Simulation summary

With r2SCAN+SOC, we obtain for barium hexafluorostannate (BaSnF6) (space group R-3m, #166) (-2% [11-20] uniaxial strain) a computed smallest valence-to-conduction band gap at the same k-point of 6.125 eV.
Calculations on ZnBAlS4 (space group I-4, #82) with HISS yield a computed smallest valence-to-conduction band gap at the same k-point of 4.528 eV.
Calculations on SiSSe (space group Cmmm, #65) with HSE06+D3(BJ) yield a computed smallest valence-to-conduction band gap at the same k-point of 3.067 eV.
Calculations on AgAl3P2Se2 (space group P-4m2, #115) with SOGGA11-X yield a computed smallest valence-to-conduction band gap at the same k-point of 4.079 eV.